Formula & Space group & Functional & Incompressibility [GPa] \\
\hline
hexagonal titanium niobium nitride (TiNb2N3) & No. 187 & PBEsol & 315 \\